Simulation summary

Within PBEsol+DMFT, K<sub>2</sub>BaMnV<sub>2</sub>O<sub>8</sub> [P-3m1] (under biaxial strain of -1% in the (11-20) plane) is found to have a largest lasting moment of a d shell in the paramagnet of 4.759 μB and a largest instantaneous moment of a d shell of 4.785 μB. Within rVV10, C10H14O4Ni [P-1] (remark: doubtful) is found to have an electron effective mass of 6.74 electron masses.